- Pb4CdTe5 [C2/m], (100) surface, 11.6 Å film: HISS electron affinity 4.00 eV
- LiLa2FeO6 [R-3], Rh substituting for Fe, 1 in 4: vdW-DF-cx (remark: not the ground state; doubtful: it includes the strain energy of another functional's geometry) substitution energy 2.63 eV
- CaBi2O4 [Fdd2]: DFT-PBEsol calculated smallest direct gap 1.465 eV
- Sc4GeAs2Se [P2/m], Ti substituting for Sc (next to 3 As, 1 Ge and 2 Se), 6.25% Ti: HSE12s density of states within about 0.4 eV of the Fermi level 0.172 states/eV per atom